Simulation summary

According to PBE+D3(BJ), P$_\text{O}$ (site 1 of 2) in GeSiO$_{4}$ (space group C222$_{1}$) (1 in 16) has a cell spin magnetic moment of 1 μ_B and a largest local magnetic moment (spin contribution) of 0.376 μ_B.
According to DFT-PBEsol, neutral V$_\text{Al}$ (site 2 of 7) in Al$_{7}$AsSb$_{6}$ (space group R3m) (42-atom cell) (remark: doubtful: it relaxed to a cell whose proportions differ from the given one's by over 8%) has a cell spin magnetic moment of 0.707 μ_B and a largest local magnetic moment (spin contribution) of 0.075 μ_B.